DFT results

[SG4] Be6NiZn (#166), (11-20) facet, film 5.5 angstroms in thickness: work function Φ = 4.96 eV
[DFT (LDA)] Ag2Cu (P4/nmm), (101) surface, 8.2 Å film: work function Φ = 4.79 eV
[hybrid DFT (HSE06)] Hf2MgS4 (#12), (001) facet, film 11.0 angstroms in thickness: work function Φ = 4.77 eV
[HISS] MoNb3Ru2, (010) thin film, roughly 13 Å in thickness, a {110} face of the cubic parent, outermost ruthenium substituted with nickel: work function Φ = 3.93 eV
[DFT (r2SCAN)] HfPd2Sn, (110) thin film, thickness ≈ 9 Å, Mg substituted for the outermost Hf: work function Φ = 4.40 eV
[DFT (PBEsol)] ThSi2-type Si2Y (#141), (110) facet, film 5.5 angstroms in thickness: work function Φ = 3.92 eV; vs experiment: Si2Y (phase not stated): work function 3 eV
[r2SCAN+SOC] HfZr2Se3Te3 (Cm), sheet, 2 layers: work function Φ = 4.98 eV
[DFT (PBEsol)] UReB4 (Cmmm), (010) surface, 13.9 Å film: work function Φ = 3.19 eV
[DFT (PBEsol)] Au3Ca2Pd2 (#12), (110) facet, film 12.0 angstroms in thickness: work function Φ = 3.35 eV
[DFT (PBEsol)] AlCu2Ti (#194), (10-10) facet, film 7.1 angstroms in thickness: work function Φ = 4.10 eV
[DFT (r2SCAN)] LaSr2Te3, (11-20) thin film, roughly 9 Å in thickness, a {110} face of the cubic parent, outermost strontium substituted with barium: work function Φ = 2.50 eV
[DFT (LDA)] BiRu2Sc (#225), (110) facet, film 6.8 angstroms in thickness: work function Φ = 4.02 eV
[hybrid DFT (HSE06)] eta-AuSn4 (#68), (010) facet, film 5.9 angstroms in thickness: work function Φ = 3.75 eV
[hybrid DFT (HSE06)] BaSrPdAg (F-43m), (110) surface, 8.1 Å film: work function Φ = 2.38 eV
[DFT (PBEsol)] ordered Sn0.25Ge0.75 (#10), (100) facet, H-capped slab of thickness 20.5 Å (remark: doubtful: a label or description may not fit the structure that was computed): work function Φ = 4.37 eV
[r2SCAN+SOC] BaCaGe (#62), (100) facet, film 12.7 angstroms in thickness (remark: doubtful): work function Φ = 3.60 eV
[r2SCAN+D3(BJ)] Y2SnC (R-3m), (11-20) surface, 5.4 Å film: work function Φ = 2.69 eV
[r2SCAN+SOC] AuLa2Si2Zn (#187), (11-20) facet, film 10.6 angstroms in thickness: work function Φ = 3.61 eV
[N12-SX] GaPdRhZn, (110) thin film, thickness ≈ 8 Å, Sn substituted for the outermost Ga (remark: doubtful): work function Φ = 4.51 eV
[DFT (r2SCAN)] Ag3Te (#139), (100) facet, film 6.4 angstroms in thickness: work function Φ = 4.61 eV
[DFT (PBEsol)] CuIn2Ni2, (11-20) thin film, thickness ≈ 8 Å, indices referred to the ordered cell: work function Φ = 4.47 eV
[hybrid DFT (HSE06)] NiPt3, (100) thin film, thickness ≈ 8 Å, W substituted for the outermost Ni (remark: doubtful: a missing or small moment may come from starting with too little spin, or none): work function Φ = 5.44 eV
[DFT (r2SCAN)] Ca2IN2 (#15), (010) facet, film 4.1 angstroms in thickness: work function Φ = 2.47 eV
[DFT (r2SCAN)] C3Hf3N2Nb2, (110) thin film, thickness ≈ 9 Å, indices referred to the ordered cell: work function Φ = 2.92 eV